Computed values

| Crystal | System | Theory | Remark | EB(Ta 4f7/2) (EF = 0, calibrated to one experimental line) [eV] |
|---|---|---|---|---|
| distorted cubic TaN(100) without adsorbates | surface Ta atom (bonded to 3 N, and to 2 O of the adsorbate; 0.2 Å above the adsorbate-free surface's top heavy atom) beside reacted O3 (split into 3 × O (on Ta)), surface concentration Γ = 0.65 nm⁻² | r²SCAN ΔSCF on r²SCAN+rVV10 geometries | its lab check passed, but had no case like this; the thin slab distorts; the surface is metastable, as it has a lower form; the slab is probably too thin, so it may be 0.4 eV off; its calibration, in a metal, may not carry over; other products may be lower | 24.61 |